Calculated properties

β-Ga2O3 (C2/m), Zn on Ga's site next to interstitial H, charge +1, spin 1/2, on the Ga site with 4 O at a mean 1.84 Å, about C1 symmetry, nucleus: Ga with 4 O at 1.82 to 1.87 Å, 3.25 Å from the atom with the most spin
functional: DFT-HSE06
remark: the isotropic part lacks core polarization
smallest-magnitude principal value of the ⁶⁹Ga hyperfine tensor: -22.1 MHz
middle principal value of A(⁶⁹Ga) by magnitude: -23.5 MHz
⁶⁹Ga principal hyperfine coupling constant (largest in magnitude): -23.9 MHz

alpha-GaN, palladium substitutional on gallium, charge +1, spin 1, about C3v symmetry, nucleus: Ga with 4 N at 1.94 to 1.99 Å, 5.14 Å from the atom with the most spin
functional: DFT-HSE06
remark: the isotropic part lacks core polarization
smallest-magnitude principal value of the ⁶⁹Ga hyperfine tensor: -2.53 MHz
middle principal value of A(⁶⁹Ga) by magnitude: -2.78 MHz
⁶⁹Ga principal hyperfine coupling constant (largest in magnitude): -2.78 MHz